| Formula | Case | Functional | Remark | Result |
|---|---|---|---|---|
| cassiterite (tin dioxide) | Cd incorporated on the Sn sublattice, ground-state configuration in each charge state | r²SCAN | not checked against measurements | relaxation volume (charge -1, Fermi level at the valence band top) 7.1 Å³; relaxation volume (charge -1, Fermi level at the conduction band bottom) -1.5 Å³ |
| amorphous InGaZnO<sub>4</sub> with 6.9 OH/nm² | band of the O-H stretch of weakly hydrogen-bonded OH bonded to Ga (one mode per cell) at the reacting site after the step O-H* + AlMe3 → O-AlMe2* + CH4, in-plane cell area of 1.2 nm² | r2SCAN+rVV10 | not checked against measurements; one small patch, and a learned potential made the glass; the product may have lower forms | infrared intensity (per cell, field normal to the surface) 17 km/mol |
| amorphous indium zinc oxide with an atomic In:Zn ratio of 2:1 | In atom (bonded to 6 O; 3.99 Å from the defect) at an O vacancy holding one H (charge +1; as H on metal; the missing O was bonded to 3 In; nearest metals In at 2.1 Å, In at 2.2 Å, In at 2.5 Å, Zn at 3.1 Å and Zn at 3.1 Å) | HSE06 on r2SCAN geometries | such values missed their lab check, which had only other elements; a learned potential made the glass | quadrupole coupling C_Q of ¹¹⁵In -253 MHz |
| amorphous Si3N4 with 4.3 NH2 and 4.3 NH per nm² | etch step (*N)2SiF2 + HF(g) → (*N)SiF3 + *NH (HF breaking the Si-N back bond; once the site has reacted with 1 HF), at the Si that starts bonded to F at 1.59, F at 1.61, N at 1.73 and N at 1.75 Å, whose 1.73 Å bond breaks, 1.16 nm² cell | RPBE//r2SCAN+rVV10 | not checked against measurements; a proton is already shared or passed in the adsorbed state; one patch of a glass that a learned potential made; one site of one small amorphous model; the surface is metastable, as it has a lower form | adsorption energy before reaction (negative if bound) -0.36 eV |
| bare (010) surface of NiSi (space group Pnma, b < a and b < c) | Cl atom (bonded to Si of the surface; one of 2 alike) of intact adsorbed InCl3, θ = 0.89 nm⁻² | PBEsol ΔSCF on r2SCAN+rVV10 geometries | its lab check passed, but had no case like this; the thin slab distorts; the surface is metastable, as it has a lower form; partly dissociated, with a bond stretched by over 18%; at best metastable, as a reacted form is lower | core-level Cl 2p3/2 binding energy (from the Fermi level, calibrated to one measured line) 198.91 eV |
| reaction of AlH(CH<sub>3</sub>)(OH) with H<sub>2</sub>O to form AlH(OH)<sub>2</sub> and CH<sub>4</sub> in the gas phase | - | ωB97X-D3(BJ) | - | activation entropy at 298 K and 1 bar (from separated reactants, singlet path) -149.3 J/(mol K); zero-point contribution to the activation enthalpy (from separated reactants, singlet path) 0.5 kJ/mol |
| w-aluminum nitride | H interstitial paired with Ge incorporated on the Al sublattice, Q = -1, S = 1/2, point group ~Cs | PBEsol on HSE06 geometries | this charge is never the stable one | net spin on all the Al atoms 0.15 electrons; net spin on all the Ge atoms 0.26 electrons; net spin on all the H atoms 0.01 electrons; net spin on all the N atoms 0.57 electrons |
| the gas-phase dissociative electron attachment e⁻ + Zn(dmp)2 → Zn(dmp) + dmp⁻ | dmp: 3-dimethylaminopropyl | B2GP-PLYP-D3(BJ)//ωB97X-D3(BJ) | not checked against measurements | thermochemical threshold energy at 0 K 3.38 eV |
| dissociation of adsorbed O<sub>3</sub> into adsorbed O<sub>2</sub> and O on Rh(211) with 1.7 preadsorbed Cp ligands per nm² | in-plane cell area 1.78 nm² | r2SCAN+rVV10//rev-vdW-DF2 | the same calculation in rev-vdW-DF2 missed its lab check on clean surfaces' barriers; the search may have missed a lower arrangement of the layer; no saddle was found on the path; the slab's lower magnetic state isn't used | energy of the proposed path's top relative to the gas-phase reactant -3.56 eV |
| bare W(110) slab | As atom (bonded to 3 H, and to W of the surface) of intact adsorbed AsH3, θ = 0.88 nm⁻² | r2SCAN+rVV10 | at best metastable, as a reacted form is lower | bond length As-H 1.51 Å; bond length As-W (to the surface) 2.59 Å; height above the adsorbate-free surface's top heavy atom 2.7 Å |
| crystalline ZnTe (F-43m) containing 6.25 Cu_Zn impurities per hundred Zn sites (1.1×10²¹ cm⁻³) | non-SOC calculation, ordered array of charge-neutral dopants, undoped r2SCAN+rVV10 cell parameters | HSE06 on r2SCAN geometries | this method missed its lab check | rise of the absorption edge (undoped host with as many holes in rigid bands) 0.465 eV; optical effective mass (undoped host with as many holes in rigid bands) 0.533 m_e; unscreened plasma energy (undoped host with as many holes in rigid bands) 1.70 eV |
| interstitial O near the interfaces of SiO<sub>2</sub> on 4H-SiC(0001) and (000-1) | 7.2 Å inside 4H-SiC at interface 1 with SiO<sub>2</sub> (Si face, (0001)), bonds to 1 C plus 2 Si in the +2 charge state and to 4 Si in the -2 charge state | r²SCAN | one site in one model; one charge is only metastable; its depth differs with its charge; the same calculation in HSE06 missed its lab check | transition level above valence band of 4H-SiC (+2/+1) -0.51 eV; transition level above valence band of 4H-SiC (+1/0) -0.07 eV |